When SiH₂ adsorbed on TiN(111) with a full monolayer of NH at the next N lattice sites (coverage 1.08 per nm², intact) is calculated with r2SCAN+rVV10 (remark: an idealized termination), the shortest bond from adsorbate Si to surface N is 1.74 Å and the largest change in Si-H bond length on adsorption is -0.029 Å.